Formula; Space group; Method; max. long-lived d moment (PM state) [μB]; Largest equal-time local magnetic moment of any d shell [μB]
rhombohedral Sc₂HfFe₉; R3̄m; PBEsol+DMFT; 1.037; 2.012